Computed values

Task: estimate the rev-vdW-DF2 result for MoOCl$_3$ on Mo(110) with 10.7 preadsorbed Si atoms per nm² (in-plane cell area 1.12 nm²) (remark: the surface itself rearranges).
Answer: net Bader charge of the adsorbate -2.38 e, ΔΦ$_{ads}$ 0.42 eV and highest unscaled harmonic adsorbate frequency ω$_{max}$ 455 cm^-1

Q: What does hybrid DFT (HSE06) give for Al on Ge's site next to a vacancy of O in rutile GeO2 [P42/mnm] (charge 0, spin 1/2, about C2v symmetry) (remark: this charge is never the stable one)?
A: The integrated spin density summed over all Al sites is 0.04 electrons, the integrated spin density summed over all Ge sites is 0.53 electrons and the integrated spin density summed over all O sites is 0.44 electrons.

Task: estimate the CCSD(T) with measured sublimation enthalpies and rev-vdW-DF2's formation energy of the solid result for the reaction Ru(chd)(CO)3(g) + Al(CH3)3(g) → RuAl(s) + C6H6(g) + 1/4 C2H4(g) + 3 CO(g) + 5/2 CH4(g) (chd: 1,3-cyclohexadiene).
Answer: enthalpy change of the reaction at 298 K -0.90 eV

Q: What does optB86b-vdW on r2SCAN geometries give for Pt diffusion by exchange with a vacancy in AlOs [Pm-3m, cubic] (replacing osmium, with an osmium-site vacancy as its partner) (remark: not checked against measurements; an upper bound; activation energies built on it missed their lab check)?
A: The migration energy for three-dimensional diffusion is 2.99 eV and the energy of the highest solute–vacancy exchange transition state above the lowest-energy solute–vacancy pair is 2.57 eV.

Task: estimate the G0W0@ωB97X-D3(BJ)//ωB97X-D3(BJ) result for gaseous CCl2I2 (name: dichlorodiiodomethane).
Answer: IE of occupied level 1, numbered from the top with degenerate levels merged 9.6 eV, IE of occupied level 2, numbered from the top with degenerate levels merged 10.0 eV, IE of occupied level 3, numbered from the top with degenerate levels merged 10.3 eV, IE of occupied level 4, numbered from the top with degenerate levels merged 10.7 eV, IE of occupied level 5, numbered from the top with degenerate levels merged 11.1 eV and IE of occupied level 6, numbered from the top with degenerate levels merged 11.9 eV

Task: estimate the r2SCAN+rVV10 result for initially bare Pd(111), after adsorbing 3.8 F per nm² (0.79 nm² cell) (remark: from a provisional projection; its electronic state is in doubt; r2SCAN+rVV10's magnetism here may be an artefact).
Answer: mean ICOHP per F–Pd bond for F adsorbed in an fcc hollow and coordinated to 3 Pd -1.18 eV and ICOBI_avg(F–Pd) for fcc-hollow F adatoms each bound to 3 Pd 0.15

Q: What does DFT (r2SCAN) give for a Ga atom (bonded to 4 O; 2.87 Å from the defect) at an O vacancy (charge +2; the missing O was bonded to 2 Ga and 1 Zn; nearest metals Zn at 2.3 Å, Ga at 2.9 Å, Ga at 2.9 Å, Zn at 3.0 Å and Zn at 3.2 Å) in a-Ga-Zn-O (cation ratio Ga:Zn = 1:5) (remark: such values missed their lab check; a learned potential made the glass; includes a lasting rearrangement of the glass)?
A: The ⁷¹Ga quadrupole coupling constant (C_Q) is 15.5 MHz and the η$_Q$ is 0.13.

Task: estimate the DFT (r2SCAN) result for Mg$_{Hf}$-Y$_{Hf}$ in monoclinic hafnium(IV) oxide [P2$_1$/c, monoclinic] (ground-state configuration in each charge state) (remark: its two charges lie on unlike sites or axes; not checked against measurements).
Answer: (0/-1) acceptor level above the valence band 0.39 eV, pressure dependence of the (0/-1) level above E$_V$, d(E$_T$ − E$_V$)/dP 8 meV/GPa and pressure derivative of the (0/-1) level depth below the conduction-band minimum -2 meV/GPa

Task: estimate the LAK on r2SCAN geometries result for an O atom (bonded to 3 In; to 4 In without the defect; 2.80 Å from the defect) at an O vacancy holding one H (charge +1; as H on metal; the missing O was bonded to 2 In and 2 Zn; nearest metals Zn at 1.9 Å, Zn at 2.2 Å, In at 2.4 Å, In at 2.4 Å and Zn at 3.1 Å) in a-In-Zn-O (cation ratio In:Zn = 1:3) (remark: such values missed their lab check; a learned potential made the glass).
Answer: C_Q(¹⁷O) 4.09 MHz

Q: What does hybrid DFT (HSE06) give for interstitial O near the interface of SiO2 on 4H-SiC(11-20) (0.0 Å into the amorphous SiO2 from interface 1, bonded to 3 Si at charge +2, bonded to 2 Si at charge -2) (remark: one site in one model; the defect moves or rebonds away from this site; this method missed its lab check)?
A: The (0/-2) charge transition level above the VBM of 4H-SiC is 2.73 eV, the depth of the 0/-2 charge transition level below the conduction band edge of 4H-SiC is 0.40 eV, the (0/-2) charge transition level above the VBM of amorphous SiO$_2$ is 5.14 eV and the trap depth below the conduction band of amorphous SiO$_2$, 0/-2 transition is 2.33 eV.

Task: estimate the r2SCAN-D4//ωB97X-D3(BJ) result for the gas-phase adduct of Ti(CH$_3$)Cl$_3$ with N$_2$H$_4$ preceding protonolysis to Ti(NH$_2$NH)(CH$_3$)Cl$_2$ and HCl (calculated as a singlet) (remark: not checked against measurements).
Answer: ΔH(298 K) relative to separated reactants -72.0 kJ/mol

Task: estimate the ωB97M-V/SMD//B3LYP-D4 with no outer waters result for aqueous [Ce(C4H4O6)(OH)(H2O)5] (distorted pentagonal bipyramidal, doublet, ligand bound by 1 carboxyl O, protonated at alcohol O ×2; ligand, in any protonation state: L-tartrate).
Answer: HOMO energy -8.441 eV, lowest unoccupied molecular orbital (LUMO) energy (state may be diffuse) 0.424 eV, gas-to-solution transfer energy (continuum solvent model) -325.3 kJ/mol and dipole moment 22.56 D